Simulation summary

HSE06 gives V_Si^{0} (next to 6 Cu, 2 Hf and 1 Ti) in Hf2TiCu4Si4 [C2/m, No. 12] (33 atoms/cell) an electronic density of states near the Fermi level (within about 0.4 eV) of 0.344 states/eV per atom.
MS0 predicts that La3Bi2Te [P-3m1, No. 164] (remark: doubtful: it includes the strain energy of another functional's geometry) has a heat of formation of -1.35 eV/atom.